La6In2NO (Fm-3m), neutral C interstitial, 40-atom cell, from the pure elements; DFT-HSE06 (remark: doubtful: it includes the strain energy of another functional's geometry); formation energy: 1.11 eV
CsNaC2 (Pbcm), neutral Na vacancy, 32-atom cell, from the pure elements; DFT-r2SCAN; formation energy: 3.50 eV
AgVF6 (R-3), neutral F vacancy, 32-atom cell, from the pure elements; DFT-r2SCAN; formation energy: 2.91 eV
Mo1 S8 Ti1 W2 (P3m1, no. 156), H_i⁰, 48-atom supercell, elemental reference states; DFT (LDA) (remark: doubtful: it includes the strain energy of another functional's geometry); formation energy: -0.30 eV
B1 W3 (Cmcm, no. 63), Va_B⁰, B-rich limit, 24-atom supercell; PET-OMAD-S (machine-learned potential); formation energy: 2.56 eV
Au3 Mn2 (Fmmm, no. 69), Va_Mn⁰, Mn-rich limit, 30-atom supercell; DFT-PBEsol; formation energy: 0.77 eV
O13 Rb2 Ti6 (C2/m, no. 12), Va_Ti⁰ (site 2 of 3), 42-atom supercell, elemental reference states; MACE-MPA-0 (machine-learned potential); formation energy: 12.55 eV
As1 Ga2 In3 P4 (Cm, no. 8), In_Ga⁰ (site 1 of 2), 30-atom supercell, elemental reference states; DFT-r2SCAN; formation energy: 0.22 eV
B1 O3 Tl3 (P63/m, no. 176), Va_B⁰, 28-atom supercell, elemental reference states; DFT-PBEsol; formation energy: 8.18 eV
Al1 Au2 Sc1 (Fm-3m, no. 225), Va_Al⁰, 32-atom supercell, elemental reference states; DFT-HSE06 (remark: doubtful: it includes the strain energy of another functional's geometry); formation energy: 1.99 eV
Ba6 N1 Na16 (Im-3m, no. 229), Ba_Na⁰ (6-fold site), 46-atom supercell, elemental reference states; DFT-PBEsol; formation energy: 0.34 eV
Ag3 Bi2 Cs1 Rb2 (R-3m, no. 166), Va_Rb⁰, 32-atom supercell, elemental reference states; DFT-r2SCAN; formation energy: 1.93 eV
Al2 Cu1 Pd1 (P4/mmm, no. 123), Cu_Pd⁰, 32-atom supercell, elemental reference states; WC (remark: doubtful: it includes the strain energy of another functional's geometry); formation energy: 1.47 eV
Mo1 Nb2 Re1 Se8 (Pmm2, no. 25), Re_Nb⁰ (site 2 of 2), 24-atom supercell, elemental reference states; optB88-vdW (remark: doubtful: it includes the strain energy of another functional's geometry); formation energy: 1.11 eV
Ag4 Al5 Ca2 (Fmmm, no. 69), Va_Ca⁰, 33-atom supercell, elemental reference states; DFT-HSE06 (remark: doubtful: it includes the strain energy of another functional's geometry); formation energy: 2.71 eV
Ga1 Hf1 Rh2 (I4/mmm, no. 139), Va_Rh⁰, 32-atom supercell, elemental reference states; DFT-r2SCAN; formation energy: 2.28 eV